Calculations on AlCl3(ads) on a-Al2O3, OH site density 7.2 /nm² (not dissociated, surface concentration 0.90E14 cm-2) with r²SCAN+rVV10 (remark: one small patch, and a learned potential made the glass; the surface is metastable, as it has a lower form; a bond of the surface opens) yield a shortest bond from adsorbate Al to surface O of 1.80 Å, a shortest hydrogen bond (O-H···Cl, from the surface's H to the acceptor) of 2.37 Å and a largest change in Al-Cl bond length on adsorption of 0.079 Å. With r²SCAN+rVV10, we obtain for AlMe3 adsorbed on amorphous SiO2 with 4.1 OH per nm² (not dissociated, surface concentration 0.69E14 cm-2) (remark: one small patch, and a learned potential made the glass; the surface is metastable, as it has a lower form; at best metastable, as a reacted form is lower in r2SCAN+rVV10) a shortest bond from adsorbate Al to surface O of 1.99 Å and a largest change in Al-C bond length on adsorption of 0.052 Å.